Computed values

When AgSi$_{15}$B$_8$P$_8$ (C2) is calculated with DFT-r2SCAN, the E$_{form}$ is -0.12 eV per atom.
When the (132) surface of CaY5Ag6 (Cmmm) is calculated with DFT-r2SCAN, the vacuum work function is 3.24 eV.